{"formula": "(110) face of GaSb with no preadsorbed species", "case": "etch step SF4(g) → F (on 1 Ga) + SF3 (on 1 Sb) (SF4 breaking its S-F bond), simulation box with 1.58 nm² in-plane area", "xc": "r2SCAN+rVV10", "remark": "its k-points omit Γ, so the gap may be too wide", "slab HOMO energy vs. vacuum before the reaction step [eV]": -5.12, "vacuum-referenced lowest unoccupied eigenvalue of the slab prior to the step [eV]": -3.79}